Formula & Symmetry & Functional & Result \\
\hline
Cs2AgCdF6 & I4/mmm & DFT-r2SCAN & mean Bader charge (Cs) 0.92 e; mean Bader charge (Ag) 1.24 e; mean Bader charge (Cd) 1.50 e; mean Bader charge (F) -0.76 e \\
Ca3Pd7Zn2 & R-3m, No. 166 & DFT-r2SCAN & reflectance (450 nm) 54 %; reflectance (550 nm) 57 %; reflectance (633 nm) 62 %; reflectance (650 nm) 63 % \\